Computed values

When GaVNi2 (space group No. 225) is calculated with r²SCAN, the shear modulus is 49 GPa and the Young's modulus is 136 GPa.
When SnGa3Co4 (space group No. 166) is calculated with r²SCAN, the shear modulus is 74 GPa and the Young's modulus is 193 GPa.
When KMgP (space group P63/mmc) is calculated with r²SCAN, the shear modulus is 22 GPa and the Young's modulus is 54 GPa.
When InFeLa3S7 (space group No. 173) is calculated with r²SCAN, the shear modulus is 25 GPa and the Young's modulus is 65 GPa.